DFT results

scalar-relativistic r2SCAN gives the phosphorus–arsenic neutral-atom pair in isolation (lowest electronic state located, positive if the negative end points away from As) a μ at 1.8 Å separation of 0.35 D and a μ at 2 Å separation of 0.47 D.
r2SCAN+rVV10 gives MoO2Cl2 adsorbed on a full inhibitor layer of (dimethylamino)trimethylsilane (bound by SiMe3(NMe2) + H* → SiC3H9* + C2H7N; 2.5 per nm²), less one molecule per cell, on α-cristobalite SiO2(101) with 4.9 single silanols per nm² (1.63 nm² cell) (remark: not checked against measurements) an adsorption energy of the intact molecule, negative when bound of -0.77 eV.
r²SCAN predicts that a near-interface carbon interstitial in SiO₂/4H-SiC(112̄0) (within the a-SiO₂ film, 4.7 Å away from interface no. 1, (2 O, 1 Si)-coordinated at net charge +2, (1 O, 2 Si)-coordinated at net charge -2) (remark: one site in one model; includes a wider rearrangement of the stack; not converged with the cell's size; the same calculation in HSE06 missed its lab check) has a Hubbard U of the defect level, U_eff, with q = -1 as the middle charge state of 0.98 eV.
a collision-limit estimate on CCSD(T)//PBE0-D3(BJ) gives the gas-phase reaction Ga(C5Me5) → Ga + C5Me5 (remark: not checked against measurements) a common logarithm of an upper bound on the high-pressure-limit rate constant in s⁻¹ at 200 °C of -18.7, a common logarithm of an upper bound on the high-pressure-limit rate constant in s⁻¹ at 300 °C of -12.3 and a common logarithm of an upper bound on the high-pressure-limit rate constant in s⁻¹ at 400 °C of -7.8.
r²SCAN gives a Ga atom (bonded to 4 O; 3.45 Å from the defect) at interstitial H (charge +1; as a hydroxyl; nearest metals Ga at 2.4 Å, Zn at 2.4 Å, Zn at 2.6 Å, Zn at 2.9 Å and Zn at 3.2 Å) in amorphous InGaZnO₄ cooled from the melt at 270 K/ps (remark: not checked against measurements; a learned potential made the glass; without the cell's charged background, about 0.2 eV higher per unit of positive charge; with the core hole its sign may differ) a Ga 1s XPS binding energy shift (initial-state approximation) referenced to the mean of all Ga sites in the defect-free film of -0.12 eV and a Ga 1s BE shift (initial state only, same atom, defective minus pristine) of 0.08 eV.
scalar-relativistic r2SCAN predicts that the neon–iron neutral-atom pair in isolation (lowest electronic state located, positive if the negative end points away from Fe) has a μ at 1.6 Å separation of -2.87 D, a μ at 1.8 Å separation of -2.39 D, a μ at 2 Å separation of -1.95 D, a μ at 2.2 Å separation of -1.53 D, a μ at 2.4 Å separation of -1.16 D and a μ at 2.6 Å separation of -0.86 D.
RPBE//rev-vdW-DF2 predicts that the (210) face of Mo₃Si [No. 223] (outer planes as cut: Mo/Si/Mo/Mo4Si at depths of 0.0/0.5/1.1/1.6 Å) (remark: not checked against measurements) has a work function φ of 3.9 eV.
HISS predicts that the oxygen vacancy after NH addition in the near-interface region of an all-amorphous SiO₂-on-InGaZnO₄ stack (model #2) (distance from interface 1 into the amorphous SiO₂: 1.7 Å) (remark: one site in one model; a nearby site is lower; a lower state of another sort isn't counted; includes a wider rearrangement of the stack; not checked against measurements) has a dissociation energy into the defect plus a free NH radical (positive if bound), charge +1 conserved of 5.40 eV.
DLPNO-CCSD(T)/CBS//B3LYP-D4 plus ωB97M-V/SMD solvation gives the aqueous cleavage of the W-O bond of WO2(OH)-OWO2OH (a cluster model of WO3) by HF (3 further explicit waters, etchant at 1 mol/L, a path on which the metal first binds the new group) (remark: this method missed its lab check; the change with temperature is unreliable; the metal has fewer neighbors than in many solids, so may react far more easily than its film; the metal may hold too few waters; ωB97M-V's barriers on metals are below measured ones; forms with a further bridge, which can be much lower, were left out) a log10 of the per-bond transition state theory rate in s⁻¹ at 80 °C in 1 M etchant of 4.0.
HSE06 band edges on the r2SCAN+rVV10 line-up predicts that a NiAl(110)/Pca2_1-ZrO₂(001)/NiAl(110) heterostructure under short-circuit boundary conditions (8-cation-layer monodomain film, abrupt interfaces, CsCl-type NiAl electrodes strained to match, cubic fluorite as the polarization reference) (remark: this method missed its lab check; the electrode is strained by up to 7.8%; an electrode reconstructed) has a Φ_n (P pointing away from the interface) of 1.87 eV, a φ_Bn at the interface where P points from the film into the electrode of 1.47 eV, a hole Schottky barrier height with polarization pointing away from the interface of 3.69 eV and a p-type SBH (polarization into the interface) of 4.10 eV.
ωB97M-V//PBE0-D3(BJ) gives the gas-phase reaction BiCl2(OtBu) → BiCl2 + OtBu (remark: not checked against measurements) an enthalpy of bond dissociation at 298 K of 249.9 kJ mol⁻¹, a Gibbs free energy of reaction at 298 K and 1 bar of 196 kJ mol⁻¹, a Gibbs free energy of reaction at 500 K and 1 bar of 156 kJ mol⁻¹ and a Gibbs free energy of reaction at 700 K and 1 bar of 118 kJ mol⁻¹.
r2SCAN+rVV10 predicts that tBuNH2 adsorbed on bare NiSi(010), in the setting Pnma, whose b is the shortest axis (undissociated, 0.89 molecules/nm²) (remark: the thin slab distorts; the surface is metastable, as it has a lower form) has a minimum N-Si distance between adsorbate N and surface Si of 1.93 angstrom, a maximum adsorption-induced C–N bond length change of 0.045 angstrom, a maximum adsorption-induced N–H bond length change of 0.013 angstrom and a maximum adsorption-induced C–H bond length change of 0.011 angstrom.
rev-vdW-DF2 gives the surface reaction CCH₂CHCCCH₂CHC(ads) + O(ads) → CCHCH₂CCCHCHC(ads) + OH(ads) on Ir(111) (remark: not checked against measurements) an energy change of the surface reaction, each species adsorbed on its own of 0.07 eV.
r2SCAN-D4//ωB97X-D3(BJ) gives the gas-phase dissociative electron attachment e⁻ + GeCpMe3 → GeCpMe2 + CH3⁻ (remark: not checked against measurements) a thermochemical threshold E_th(0 K) of 3.24 eV.
ωB97M-V//PBE0-D3(BJ) gives the gas-phase reaction HfCl3(OMe) → HfCl3 + OMe (remark: not checked against measurements) an enthalpy of bond dissociation at 298 K of 506.0 kJ mol⁻¹, a Gibbs free energy of reaction at 298 K and 1 bar of 457 kJ mol⁻¹, a Gibbs free energy of reaction at 500 K and 1 bar of 422 kJ mol⁻¹ and a Gibbs free energy of reaction at 700 K and 1 bar of 388 kJ mol⁻¹.
collision theory for hard spheres 5 Å across gives the gas-phase protolysis Al(CH3CH(CH3)O)(CH3)2 + HCl → Al(CH3)2Cl + CH3CH(CH3)OH (remark: not checked against measurements; no saddle was found, and the real rate may be far lower) a log10 of an upper limit on the rate constant (cm³ molecule⁻¹ s⁻¹) at 100 °C in the high-pressure limit of -9.4, a log10 of an upper limit on the rate constant (cm³ molecule⁻¹ s⁻¹) at 200 °C in the high-pressure limit of -9.3, a log10 of an upper limit on the rate constant (cm³ molecule⁻¹ s⁻¹) at 300 °C in the high-pressure limit of -9.3 and a log10 of an upper limit on the rate constant (cm³ molecule⁻¹ s⁻¹) at 400 °C in the high-pressure limit of -9.2.
LDA gives rock-salt AlN doped with 8.33 at.% In (cation basis) (relaxed lattice parameters and positions (zero stress), one Al₄₄In₄N₄₈ SQS, no configurational averaging) (remark: the same calculation in r2SCAN+rVV10 missed its lab check) an energy above the wurtzite phase of 300.9 meV per formula unit.
rev-vdW-DF2 gives CH₃C(O)NCH* → CH₃C(O)NC* + H* on Cu(111) (remark: this method missed its lab check) an activation energy (E_a) relative to the adsorbed reactant state of 0.82 eV.
binary-encounter-Bethe (BEB) theory on Hartree-Fock orbitals with an ωB97M-V threshold gives gaseous CH3Cl (name: chloromethane) (remark: not checked against measurements) a total ionisation cross section σ_ion for 100 eV electrons of 6.13 Å², a total ionisation cross section σ_ion for 200 eV electrons of 4.77 Å², a total ionisation cross section σ_ion for 500 eV electrons of 2.74 Å² and a total ionisation cross section σ_ion for 1000 eV electrons of 1.65 Å².
B2GP-PLYP-D3(BJ)//ωB97X-D3(BJ) gives gaseous Cr(CO)3 (name: tricarbonylchromium) (remark: a ground state's spin is unsure) a vertical ionization energy of 6.40 eV.
RPBE//rev-vdW-DF2 gives the dissociation step *cyclo[C(CH₂CH₃)(SiH)CHCHCHCH] → *C5H4Et + *SiH on RuSi(110) (CsCl prototype, Ru/Si-terminated) an activation energy (E_a) relative to the adsorbed reactant state of 0.63 eV.
PBEsol gives wurtzite GaN containing 41.7 at.% scandium relative to total cations (film orientation (0001), -3% biaxial strain, Ga₂₈Sc₂₀N₄₈ simulation cell, one quasi-random structure) (remark: not checked against measurements) a thickness-extensional coupling factor squared, k_t² of 2.4 %.
HSE06 predicts that the C vacancy next to the C vacancy in 4H-SiC (4H polytype, charge +1, spin 1/2, on the hexagonal site of C and the quasi-cubic site of C, about Cs symmetry, nucleus: Si with 3 C at 1.87 to 1.91 Å and 1 Si at 2.62 Å, with the most spin, mean of 2 alike) has a spin density integrated over the atom's Voronoi cell of 0.234 electrons, a s-orbital spin population in the atom's PAW sphere of 0.025 electrons, a local p-channel spin population (PAW-sphere projection) of 0.089 electrons and an atomic d spin population ρ_d (PAW sphere) of 0.006 electrons.
scalar-relativistic r2SCAN gives an isolated pair of neutral Al and P atoms (lowest electronic state found, positive if the P end is positive) a μ at 0.125 Å separation of 1.30 D, a μ at 0.15 Å separation of 1.33 D, a μ at 0.2 Å separation of 1.43 D, a μ at 0.25 Å separation of 1.47 D, a μ at 0.3 Å separation of 1.22 D and a μ at 0.35 Å separation of -0.40 D.